Computed values

According to r²SCAN, Rb2AgLuF6 [I4/m] has a ΔEf of -3.2 eV per atom.
According to r²SCAN, cubic Tc₂TiPa [Fm3̄m, No. 225] has a ΔEf of -0.4 eV per atom.
At the r²SCAN level, tetragonal SnInAgSe₄ [I4̄, No. 82] shows a ΔEf of -0.5 eV per atom.
According to r²SCAN, monoclinic AlMgSiN₃ [Cc, No. 9] has a ΔEf of -1.4 eV per atom.
According to r²SCAN, La2Pd12Si7 [P-6] (no spin) has a ΔEf of -0.8 eV per atom.
According to r²SCAN, orthorhombic CdSr₂O₃ [Immm, No. 71] has a ΔEf of -2.4 eV per atom.
According to r²SCAN, rhombohedral ZnNi₈Np₃ [R3m, No. 160] has a ΔEf of -0.3 eV per atom.
At the r²SCAN level, monoclinic Ta₂ScC₃ [C2/m, No. 12] shows a ΔEf of -0.8 eV per atom.
According to r²SCAN, monoclinic V₂ZnBa₂O₈ [P2₁/c, No. 14] has a ΔEf of -2.8 eV per atom.
According to r²SCAN, tetragonal PtCo₄ [I4/m, No. 87] has a ΔEf of 0.0 eV per atom.
According to r²SCAN+rVV10, InSnTe [R-3m] has a ΔEf of -0.3 eV per atom.
At the r²SCAN level, orthorhombic Ag₂PtS [Cmcm, No. 63] shows a ΔEf of -0.2 eV per atom.